Computed values

YPt₅Al₂ in I4/mmm was studied in r2SCAN meta-GGA, where its plasma frequency equals 4.18 eV, its rms band velocity at the Fermi level equals 7.35 ×10⁵ m/s, its λ × ρ_0 equals 23.2 ×10⁻¹⁶ Ω m², its minimum plasma frequency equals 4.13 eV, its maximum plasma energy ħω_p equals 4.27 eV and its ρλ product along the best axis equals 21.9 ×10⁻¹⁶ Ω m².

Ba₂IrZn₃Sn₄ in P4̄m2 was studied in r2SCAN meta-GGA, where its plasma frequency equals 4.42 eV, its rms band velocity at the Fermi level equals 6.18 ×10⁵ m/s, its λ × ρ_0 equals 17.2 ×10⁻¹⁶ Ω m², its minimum plasma frequency equals 2.41 eV, its maximum plasma energy ħω_p equals 5.14 eV and its ρλ product along the best axis equals 13.1 ×10⁻¹⁶ Ω m².